{"compound": "hexagonal WS2 (tungsten disulfide)", "space_group": "#187", "method": "HSE06+D3", "electron effective mass m* [m_0]": 0.59}
{"compound": "monoclinic NaP3O8", "space_group": "#12", "method": "DFT (LDA)", "electron effective mass m* [m_0]": 0.99}
{"compound": "rhombohedral BaIn2O4", "space_group": "#166", "method": "rev-vdW-DF2", "electron effective mass m* [m_0]": 0.37}
{"compound": "keatite (silica)", "system": "shear strain of +2.4% between the [001] and [110] directions", "measured": "SiO2 (amorphous): electron mass 0.5 m_e (film, tunnelling effective mass, thermally grown thin oxide, Fowler-Nordheim tunnelling)", "method": "DFT-r2SCAN", "electron effective mass m* [m_0]": 0.53}
{"compound": "NaMgAsO4", "space_group": "I-4", "method": "TM", "electron effective mass m* [m_0]": 0.46}
{"compound": "V2Bi5O12", "space_group": "C2/m", "system": "spins ferromagnetic", "method": "DFT-r2SCAN", "remark": "doubtful", "electron effective mass m* [m_0]": 3.00}
{"compound": "orthorhombic NaAgO2", "space_group": "#47", "method": "PBEsol+D3(BJ)", "electron effective mass m* [m_0]": 0.58}
{"compound": "C2Cl2FNS", "space_group": "P212121", "system": "+3.6% biaxial strain in the (001) plane", "method": "HSE06+D3", "electron effective mass m* [m_0]": 2.97}
{"compound": "tetragonal Ba2SeH2", "space_group": "#139", "system": "[100] axis strained uniaxially by -1.6%", "method": "DFT-r2SCAN", "electron effective mass m* [m_0]": 0.50}
{"compound": "monoclinic Mg3WN4", "space_group": "#12", "system": "(001) biaxial strain, ε = +1%", "method": "DFT-r2SCAN", "electron effective mass m* [m_0]": 1.29}
{"compound": "triclinic SrMg3PbN4", "space_group": "#1", "system": "ordered P1 structure with 46% unlike-atom pairs", "method": "DFT-PBEsol", "remark": "doubtful: it relaxed to a cell whose proportions differ from the given one's by over 8%", "electron effective mass m* [m_0]": 0.10}
{"compound": "monoclinic C6H6S6", "space_group": "#14", "system": "pressurized to 1.5 GPa", "method": "DFT-r2SCAN", "electron effective mass m* [m_0]": 1.40}
{"compound": "tetragonal Pb3MgS4", "space_group": "#123", "method": "DFT-PBEsol", "remark": "doubtful: the gap is so narrow that the bands may be inverted", "electron effective mass m* [m_0]": 0.14}
{"compound": "C7H7NO2S4", "space_group": "P21/c", "system": "at 3 GPa", "method": "MGGAC", "remark": "doubtful", "electron effective mass m* [m_0]": 2.95}
{"compound": "monoclinic InSc3O6", "space_group": "#8", "system": "lattice parameters set to InGa3O6 values", "method": "DFT-PBEsol", "remark": "doubtful", "electron effective mass m* [m_0]": 0.78}
{"compound": "monoclinic Mg2Pb5S5Se2", "space_group": "#8", "method": "DFT-r2SCAN", "electron effective mass m* [m_0]": 0.27}
{"compound": "C10H5ClO3", "space_group": "P-1", "system": "at 2 GPa", "method": "r2SCAN+D3(BJ)-ATM", "electron effective mass m* [m_0]": 3.85}
{"compound": "vacancy-ordered double perovskite rubidium hexachloroplatinate", "system": "(001) biaxial strain, ε = +1%", "method": "r2SCAN+D3(BJ)-ATM", "remark": "doubtful", "electron effective mass m* [m_0]": 0.72}
{"compound": "triclinic C18H14O2S2", "space_group": "#2", "system": "pressurized to 4 GPa", "method": "PBEsol+D3(BJ)", "remark": "doubtful", "electron effective mass m* [m_0]": 0.92}
{"compound": "monoclinic Zn2Ge3O8", "space_group": "#12", "method": "DFT-PBEsol", "electron effective mass m* [m_0]": 0.26}
{"compound": "triclinic ordered CdMnS0.5Se1.5", "space_group": "#1", "method": "AK13", "electron effective mass m* [m_0]": 0.40}
{"compound": "rhombohedral CaTl2Se2O8", "space_group": "#166", "method": "DFT-r2SCAN", "electron effective mass m* [m_0]": 0.73}
{"compound": "tetragonal Mg2AgAlTe4", "space_group": "#121", "system": "(100) biaxial strain, ε = -1.5%", "method": "r2SCAN+rVV10", "electron effective mass m* [m_0]": 0.18}
{"compound": "carbon dioxide phase III", "system": "pressurized to 4 GPa", "method": "r2SCAN+D3(BJ)", "electron effective mass m* [m_0]": 1.24}
{"compound": "monoclinic In2NbVO8", "space_group": "#3", "system": "lattice parameters set to In2TaNbO8 values", "method": "DFT (LDA)", "electron effective mass m* [m_0]": 2.09}
{"compound": "rhombohedral Bi6O8Te", "space_group": "#148", "method": "HLE16", "electron effective mass m* [m_0]": 0.69}
{"compound": "monoclinic Cd4Mg2SeTe5", "space_group": "#8", "method": "DFT-PBEsol", "electron effective mass m* [m_0]": 0.10}
{"compound": "rhombohedral CsSbTe2", "space_group": "#160", "system": "shear strain of +3.6% between the [0001] and [11-20] directions", "method": "DFT-PBEsol", "electron effective mass m* [m_0]": 0.14}
{"compound": "tetragonal ordered Cs1.5Rb0.5Se", "space_group": "#115", "method": "DFT-PBEsol", "electron effective mass m* [m_0]": 0.32}
{"compound": "triclinic C3H5N9", "space_group": "#2", "system": "+3% biaxial strain in (001), no Poisson relaxation", "method": "HSEsol", "electron effective mass m* [m_0]": 2.30}
{"compound": "tetragonal K2CdTiO4", "space_group": "#82", "method": "AM05+U", "electron effective mass m* [m_0]": 0.69}
{"compound": "zinc aluminate spinel", "space_group": "#227", "system": "+3.6% biaxial strain in (111), no Poisson relaxation", "method": "DFT-HSE06", "electron effective mass m* [m_0]": 0.34}